According to r2SCAN+rVV10, HfPd2Se6 (space group C2/m) (+1% biaxial strain in the (010) plane) has a maximum first-shell Pd–neighbour separation r_max of 2.571 Å and a relative change in the (010) interplanar spacing of -0.328 %.
At the DFT-r2SCAN level, Sc2PdSi2 (space group C2/m) (+2.4% uniaxial strain along [001]) shows a maximum first-shell Pd–neighbour separation r_max of 2.579 Å and an average transverse strain of -0.547 %.
At the DFT-r2SCAN level, NiPd2CuSn4 (space group C2/m, #12) (+1.2% uniaxial strain along [001]) shows a maximum first-shell Pd–neighbour separation r_max of 2.754 Å and an average transverse strain of -0.469 %.
At the DFT-r2SCAN level, PtPdSi2 (space group P21/m, #11) (-3% biaxial strain in the (100) plane) shows a maximum first-shell Pd–neighbour separation r_max of 2.962 Å and a relative change in the (100) interplanar spacing of 3.356 %.
At the DFT-r2SCAN level, SrPdIn3Ga (space group Cm, #8) (-1% uniaxial strain along [010]) shows a maximum first-shell Pd–neighbour separation r_max of 2.820 Å.
At the DFT-PBEsol level, MnPd5 (space group Amm2, #38) (+1.5% uniaxial strain along [100]) shows a maximum first-shell Pd–neighbour separation r_max of 2.764 Å and an average transverse strain of -0.456 %.
At the DFT-r2SCAN level, PdSn3 (space group Pmmn) (+0.5% biaxial strain in the (001) plane) shows a maximum first-shell Pd–neighbour separation r_max of 2.805 Å and a relative change in the (001) interplanar spacing of -0.550 %.
According to DFT-r2SCAN, LuPdAl (space group Pnma, #62) has a maximum first-shell Pd–neighbour separation r_max of 3.009 Å.
According to DFT-PBEsol, MnFe2Pd2Ni7 (space group Pmm2, #25) (+1.5% biaxial strain in the (001) plane) has a maximum first-shell Pd–neighbour separation r_max of 2.584 Å and a relative change in the (001) interplanar spacing of -1.764 %.
According to DFT-PBEsol, Fe2CoPd (space group Cmmm) (+0.5% biaxial strain in the (001) plane) has a maximum first-shell Pd–neighbour separation r_max of 3.186 Å and a relative change in the (001) interplanar spacing of -0.436 %.
At the DFT-PBEsol level, FePd6Ni2 (space group Fmmm, #69) (+1.2% biaxial strain in the (001) plane) shows a maximum first-shell Pd–neighbour separation r_max of 2.824 Å and a relative change in the (001) interplanar spacing of -1.451 %.
At the DFT-r2SCAN level, Pd5Bi (space group Cmme, #67) (+2.25% uniaxial strain along [100]) shows a maximum first-shell Pd–neighbour separation r_max of 3.028 Å and an average transverse strain of -0.879 %.
At the DFT-r2SCAN level, Ag5PdAl (space group P1, #1) (at 12 GPa) shows a maximum first-shell Pd–neighbour separation r_max of 2.902 Å and a volume change of -7.904 %.
According to DFT-r2SCAN, Hf5Pd (space group Cmmm, #65) (-0.5% uniaxial strain along [100]) has a maximum first-shell Pd–neighbour separation r_max of 2.957 Å and an average transverse strain of 0.153 %.
At the DFT-HSE06 level, La4PdO7 (space group C2/m, #12) (-0.5% uniaxial strain along [001]) shows a maximum first-shell Pd–neighbour separation r_max of 2.025 Å and an average transverse strain of 0.128 %.
At the DFT-r2SCAN level, RuPd5 (space group C2/m, #12) (+0.8% uniaxial strain along [100]) shows a maximum first-shell Pd–neighbour separation r_max of 2.795 Å and an average transverse strain of -0.265 %.